Computed values

Task: estimate the r2SCAN meta-GGA result for trigonal Hg4Cd4S7Se (P3m1, trigonal).
Answer: mass per unit volume 6.176 g/cm3, average nearest-neighbor distance ⟨d_NN⟩ 2.561 angstrom, cell parameter a 4.199 angstrom, c 27.39 angstrom and mean distance d_avg of the 4 nearest atoms from the Hg site 2.569 angstrom

Q: What does r2SCAN meta-GGA give for monoclinic CuW7 (C2/m, monoclinic)?
A: The mass per unit volume is 18.07 g/cm3, the average nearest-neighbor distance ⟨d_NN⟩ is 2.702 angstrom, the cell parameter a is 5.439 angstrom, the lattice parameter b is 8.856 angstrom, the c is 5.454 angstrom and the interaxial angle β in the conventional cell is 109.1 deg.

Q: What does r2SCAN meta-GGA give for rhombohedral Pb3ZnS3Se (R3m, rhombohedral)?
A: The mass per unit volume is 7.328 g/cm3 and the cell parameter a is 4.077 angstrom.

Q: What does r2SCAN meta-GGA give for rhombohedral RhSrF6 (R-3, rhombohedral)?
A: The mass per unit volume is 4.083 g/cm3, the average nearest-neighbor distance ⟨d_NN⟩ is 1.981 angstrom, the cell parameter a is 5.324 angstrom, the c is 15.13 angstrom and the mean distance d_avg of the 6 nearest atoms from the Sr site is 2.443 angstrom.